Simulation summary

LuInF6 in R-3, (01-12) surface, against: GaAs / band alignment (HSE06, as a correction to r²SCAN+rVV10) / barrier for electrons from GaAs by HSE06 1.15 eV / barrier for holes from GaAs by HSE06 5.28 eV / limiting barrier from GaAs by HSE06 1.15 eV
CsTlSnCl6(1 1 1) surface in No. 216, against: GaAs / band alignment (HSE06, as a correction to r²SCAN+rVV10) / barrier for electrons from GaAs by HSE06 -0.28 eV / barrier for holes from GaAs by HSE06 2.65 eV / limiting barrier from GaAs by HSE06 -0.28 eV